DFT results

According to r²SCAN+U shifted to the HSE06 gap, CaO₆VY₂ (P1) has a refractive index at 55° from [001] at a wavelength of 589 nm of 1.99, a 589 nm refractive index along an indicatrix axis inclined at 35° to b of 2.02 and a refractive index at 589 nm in a direction 24° from the a axis of 2.10.
At the r²SCAN level, CrZn₃Zr₄ (P4/mmm) shows an E_form of -0.19 eV per atom.
According to r²SCAN, B₃TiV (Cmcm) has a C_abs/V of a small sphere in water (400–700 nm) of 13 μm²/μm³ and a C_abs/V of a small sphere in water (700–1350 nm) of 4.6 μm²/μm³.
At the r²SCAN level, TaW₃ (P4/mmm) shows an ε_2 at 0.5 eV excluding the intraband (Drude) term of 40, an ε_2 at 0.75 eV excluding the intraband (Drude) term of 29, an ε_2 at 1 eV excluding the intraband (Drude) term of 29, an ε_2 at 1.25 eV excluding the intraband (Drude) term of 31, an ε_2 at 1.5 eV excluding the intraband (Drude) term of 30 and an ε_2 at 2 eV excluding the intraband (Drude) term of 21.
According to HSE06, AgCm₂Cl₈ (C2/m) has a calculated direct band gap of 1.63 eV.
At the r²SCAN level, Ba5Ga2Al3Sn (P-6m2) (remark: metallic, and in good metals electrons carry most of the heat) shows a K/μ of 1.50, a v_l of 3.61 km s⁻¹, a transverse speed of sound of 2.15 km s⁻¹, a v_m of 2.38 km s⁻¹, a Debye temp. of 224 K and a κ_min of 0.44 W m-1 K-1.
According to r²SCAN, Al₃In₂PdY₃ (P-62m) has a ρλ along the worst axis of 39.6 ×10⁻¹⁶ Ω m².
According to r²SCAN+U, AgAuMnO₄ (Imma) has an E_form of -0.84 eV per atom.